Computed values

KIrS$_{2}$ in P$\bar{3}$m1, trigonal, (11$\bar{2}$0) surface, 7.3 Å thick film | PBEsol | surface energy σ 0.94 J/m^2
Hf$_{5}$Fe$_{4}$Cu in P4/mmm, tetragonal, (101) surface, 9.1 Å thick film | r²SCAN | surface energy σ 2.84 J/m^2